| formula | space group | method | remark | ΔE$_{mix}$ vs. P-62m CuCoAl and P-62m TaCoAl [meV/atom] |
|---|---|---|---|---|
| orthorhombic Ta$_2$CuCo$_3$Al$_3$ | Amm2 | mBEEF | doubtful: it includes the strain energy of another functional's geometry | -9.349 |
| TaCu2Co3Al3 | Amm2 | revTPSS | doubtful: it includes the strain energy of another functional's geometry | 28.88 |